## wolframite-type WNiO<sub>4</sub>, platinum substituting for nickel, 1 in 4
r²SCAN results
remark: doubtful: the moment doesn't fit the electron count, so bands are partly filled on this k-mesh
net magnetic moment of the simulation cell (spin only): 4.291 Bohr magnetons
maximum atom-resolved spin moment: 1.643 Bohr magnetons

## TaYSr<sub>2</sub>O<sub>6</sub> (space group P2<sub>1</sub>/c), ruthenium substituting for tantalum, 1 in 4
GGA-PBEsol results
net magnetic moment of the simulation cell (spin only): 3 Bohr magnetons

## α-PbO (space group P4/nmm), ruthenium substituting for lead, 1 in 16
mBEEF results
net magnetic moment of the simulation cell (spin only): 2 Bohr magnetons

## anatase TiO<sub>2</sub> (space group I4<sub>1</sub>/amd), phosphorus substituting for oxygen, 1 in 20
r2SCAN+rVV10 results
net magnetic moment of the simulation cell (spin only): 1 Bohr magnetons
maximum atom-resolved spin moment: 0.445 Bohr magnetons

## CaWO4 (space group C2/c), Zr substituting for Ca, 1 in 4
SOGGA results
remark: doubtful
net magnetic moment of the simulation cell (spin only): 0.281 Bohr magnetons
maximum atom-resolved spin moment: 0.201 Bohr magnetons

## La<sub>2</sub>MgGeO<sub>6</sub> (space group R-3), indium substituting for germanium, 1 in 4
optB86b-vdW results
net magnetic moment of the simulation cell (spin only): 0.999 Bohr magnetons
maximum atom-resolved spin moment: 0.056 Bohr magnetons

## Al<sub>4</sub>Ga<sub>3</sub>P<sub>6</sub>As (space group R3m), germanium substituting for gallium (next to 4 P), 1 in 9
M11 results
remark: doubtful
net magnetic moment of the simulation cell (spin only): 0.500 Bohr magnetons
maximum atom-resolved spin moment: 0.038 Bohr magnetons

## scheelite-type YVO4 (space group I41/a), La substituting for V, 1 in 4
r²SCAN results
net magnetic moment of the simulation cell (spin only): 1.999 Bohr magnetons
maximum atom-resolved spin moment: 0.554 Bohr magnetons

## In<sub>6</sub>PAs<sub>4</sub>Sb (space group P3m1), magnesium substituting for indium (site 4 of 6), 1 in 18
r²SCAN results
remark: doubtful: the moment doesn't fit the electron count, so bands are partly filled on this k-mesh
net magnetic moment of the simulation cell (spin only): 0.550 Bohr magnetons
maximum atom-resolved spin moment: 0.049 Bohr magnetons

## Bi<sub>2</sub>AgRuO<sub>6</sub> (space group R3), neutral oxygen vacancy (site 1 of 2), 30-atom cell
r2SCAN+D3(BJ) results
net magnetic moment of the simulation cell (spin only): 7 Bohr magnetons
maximum atom-resolved spin moment: 1.594 Bohr magnetons

## Ba2BiTaO6 (space group R-3), La substituting for Ba, 1 in 8
r²SCAN results
net magnetic moment of the simulation cell (spin only): 1 Bohr magnetons
maximum atom-resolved spin moment: 0.159 Bohr magnetons

## β1-ThK<sub>2</sub>F<sub>6</sub>, oxygen substituting for fluorine (10-fold site), 16.7% O
DFT-LDA results
net magnetic moment of the simulation cell (spin only): 1 Bohr magnetons
maximum atom-resolved spin moment: 0.687 Bohr magnetons